First-principles data

r²SCAN+rVV10 run on hydrogenated amorphous SiCN with 39 atomic percent hydrogen (simulated as Si₃₆N₂₂C₂₈H₅₄), reaction Si-N + H2O → Si-OH + H-N of one molecule with one Si-N bond, at one 1.75 Å bond picked for a low transition state, with the attacked Si bonded to 1 H and 3 N, and the leaving N to 3 Si at angles of 113° and 122° to the bond (remark: the glass is a bond-switching model) finished: zero-point correction ΔE_ZPE for the intact molecule adjacent to the bond before reaction (vs. isolated molecule and pristine glass) = 0.05 eV, zero-point contribution to the energy of reaction (referenced to the isolated molecule and pristine glass) = 0.11 eV